DFT results

r2SCAN run on Ni2YGe2 [I4/mmm] finished: G = 55.4 GPa, E = 145 GPa, Poisson's ratio (μ) = 0.31, ρ = 7.34 g cm⁻³, B = 130 GPa, universal elastic anisotropy index = 0.25
r2SCAN run on CrRb2Te3O12 [R-3m] finished: unsigned quadrupole coupling constant (QCC) of Cr = 26.0 MHz, highest nuclear quadrupole resonance frequency of chromium = 14.1 MHz, Vzz(Te) = -22.0 ×10²¹ V/m², tellurium electric field gradient (EFG) asymmetry parameter = 0.12
r2SCAN shifted to the HSE06 gap with spin–orbit coupling run on NpTh2K3N6 [C2/m] finished: refractive index at 589 nm normal to the ab plane = 2.23, refractive index na at 589 nm = 2.92, real part of the refractive index for E ∥ b at 589 nm = 2.93
r2SCAN run on Ca3TeO6 [R-3] finished: dE_g/dP = 58.0 meV/GPa, calculated change in band gap per unit volumetric strain = -6.46 eV, calculated logarithmic volume derivative of the minimum direct bandgap = -7.30 eV, B = 111 GPa
r2SCAN run on Li4NaCl5 [C2/m] finished: Vzz(Na) = 0.20 ×10²¹ V/m², sodium electric field gradient (EFG) asymmetry parameter = 0.57, unsigned quadrupole coupling constant (QCC) of Na = 0.507 MHz, highest nuclear quadrupole resonance frequency of sodium = 0.267 MHz
r2SCAN run on PdBa [P63/mmc] finished: bulk modulus K = 41 GPa
r2SCAN+rVV10 run on SbHSF10 [P21/c] finished: S 3p orbital occupancy per atom = 1.8, sulfur 3p band centre (filled states only, valence band top at zero) = -5.91 eV, F 2p orbital occupancy per atom = 5.4, fluorine 2p band centre (filled states only, valence band top at zero) = -2.16 eV
r2SCAN+U run on FeBa3O5 [Pnma] finished: average on-site plus induced spin moment μs per Fe = 4 μB
r2SCAN run on Zn6AuAg [P-6m2] finished: absorptive part of the interband relative permittivity at 0.5 eV = 50, absorptive part of the interband relative permittivity at 0.75 eV = 17, absorptive part of the interband relative permittivity at 1 eV = 12, absorptive part of the interband relative permittivity at 1.25 eV = 8.4, absorptive part of the interband relative permittivity at 1.5 eV = 7.1, absorptive part of the interband relative permittivity at 2 eV = 28
r2SCAN run on GaInTi6 [P-6m2] finished: volume-normalised absorption cross-section of a small spherical particle in water over 400–700 nm = 15 μm²/μm³, volume-normalised absorption cross-section of a small spherical particle in water over 700–1350 nm = 5.3 μm²/μm³
r2SCAN+U+rVV10 run on C4H6Mn2O6 [P21/c] finished: Vzz(Mn) = -3.30 ×10²¹ V/m², manganese electric field gradient (EFG) asymmetry parameter = 0.41, unsigned quadrupole coupling constant (QCC) of Mn = 26.3 MHz, highest nuclear quadrupole resonance frequency of manganese = 7.66 MHz
r2SCAN shifted to the HSE06 gap run on SrBaNH [R3m] finished: refractive index n (λ → ∞) = 2.31, electronic dielectric constant = 5.35, n(589 nm) = 2.55, birefringence Δn at long wavelengths = 0.017, double refraction for 589 nm light = 0.021, lowest photon energy with direct absorption coefficient α_dir ≥ 1 μm⁻¹ = 2.68 eV